{"compound": "MgAlInHfO6", "space_group": "R3", "method": "HSE06", "electron effective mass m* [m_0]": 0.40}
{"compound": "Se4Sr", "space_group": "C2/c", "method": "r²SCAN", "electron effective mass m* [m_0]": 0.28}
{"compound": "Br4Na2Zn", "space_group": "Cmmm", "system": "+2% isotropic strain within the (001) plane", "method": "MGGAC", "electron effective mass m* [m_0]": 0.49}
{"compound": "K3Tl2AuO2Te", "space_group": "P-4m2", "method": "HISS", "electron effective mass m* [m_0]": 0.51}